## Cs2HSeI [P21/m]
TASK results
remark: doubtful
directional harmonic mean hole mass ⟨1/mh*⟩⁻¹: 3.732 m_0

## Rb2NaGaI4 [P2/m]
PBEsol results
remark: doubtful
directional harmonic mean hole mass ⟨1/mh*⟩⁻¹: 1.292 m_0

## ordered Ba0.5Ca0.5N6 [Pm]
r2SCAN+SOC results
remark: doubtful
directional harmonic mean hole mass ⟨1/mh*⟩⁻¹: 6.396 m_0

## Hg2SnSiP4 [I-4]
PBEsol results
directional harmonic mean hole mass ⟨1/mh*⟩⁻¹: 0.141 m_0
modulus of rigidity (Hill average): 35.56 GPa
VRH Young's modulus: 92.00 GPa
elastic stiffness constant C11: 106.8 GPa
elastic stiffness constant C12: 56.90 GPa

## BaSr3Mg2Sb2As2 [Cm]
HISS results
directional harmonic mean hole mass ⟨1/mh*⟩⁻¹: 0.452 m_0
modulus of rigidity (Hill average): 23.98 GPa
VRH Young's modulus: 59.56 GPa
largest normal-mode wavenumber at the simulation cell's Brillouin-zone center: 258.9 cm-1
mixing enthalpy with respect to Cm BaSr3Mg2Sb4 and Cm BaSr3Mg2As4: -2.597 meV/atom
Poisson's ratio (Voigt–Reuss–Hill average): 0.242

## Zn2Cd3Te5 [I-4m2]
r2SCAN+D3(BJ) results
directional harmonic mean hole mass ⟨1/mh*⟩⁻¹: 0.224 m_0

## In3GaSeS3 [Pm]
WC results
directional harmonic mean hole mass ⟨1/mh*⟩⁻¹: 0.621 m_0

## SnSi3Ge6 [Cm]
r2SCAN results
directional harmonic mean hole mass ⟨1/mh*⟩⁻¹: 0.114 m_0
largest normal-mode wavenumber at the simulation cell's Brillouin-zone center: 399.7 cm-1
mixing enthalpy with respect to Imm2 SnGe9 and Imm2 SnSi9: 13.05 meV/atom

## Zn4Se2STe [Pm]
PBEsol results
directional harmonic mean hole mass ⟨1/mh*⟩⁻¹: 0.247 m_0
modulus of rigidity (Hill average): 27.70 GPa
VRH Young's modulus: 72.38 GPa
largest normal-mode wavenumber at the simulation cell's Brillouin-zone center: 291.7 cm-1
Poisson's ratio (Voigt–Reuss–Hill average): 0.307
aggregate compressional wave velocity VP: 4.347 km s⁻¹

## GaVO4 [I-4]
r2SCAN results
remark: doubtful
directional harmonic mean hole mass ⟨1/mh*⟩⁻¹: 5.084 m_0

## Ag3TiF7 [R3m]
r2SCAN results
remark: doubtful
directional harmonic mean hole mass ⟨1/mh*⟩⁻¹: 3.638 m_0

## Ca4PSbO [I4mm]
PBEsol results
directional harmonic mean hole mass ⟨1/mh*⟩⁻¹: 0.330 m_0
modulus of rigidity (Hill average): 38.35 GPa
VRH Young's modulus: 93.51 GPa
elastic stiffness constant C11: 118.1 GPa
elastic stiffness constant C12: 30.39 GPa